Simulation summary

With r2SCAN, we obtain for Sc2ZrIr3 (P4/mmm, tetragonal) a reflectance dip wavelength of 390 nm and a reflectance at the dip minimum of 39 %.
Calculations on ordered YbGe0.75Si0.25 (Pmm2, orthorhombic) with r2SCAN yield a reflectance dip wavelength of 580 nm and a reflectance at the dip minimum of 34 %.
With r2SCAN, we obtain for Ca3CuAl4 (Pmmn, orthorhombic) a reflectance dip wavelength of 440 nm and a reflectance at the dip minimum of 49 %.
Calculations on USbSe (P4/nmm, tetragonal) with r²SCAN+rVV10 yield a reflectance dip wavelength of 530 nm and a reflectance at the dip minimum of 29 %.
With r2SCAN, we obtain for V2FeRu3 (P4/mmm, tetragonal) a reflectance dip wavelength of 650 nm and a reflectance at the dip minimum of 59 %.
Calculations on Ru3IrGa4 (Pmmm) with r2SCAN yield a reflectance dip wavelength of 650 nm and a reflectance at the dip minimum of 29 %.
Calculations on NiGeSe (Pca21) with r2SCAN yield a reflectance dip wavelength of 460 nm and a reflectance at the dip minimum of 54 %.
With r2SCAN, we obtain for Ni3Sn2 (R-3m, rhombohedral) a reflectance dip wavelength of 400 nm and a reflectance at the dip minimum of 37 %.